compound; space group; theory; formation energy [eV atom⁻¹]
Sr2ZnAsSb; Cmc21; PET-OMat-S+D3(BJ) (machine-learned potential); -0.9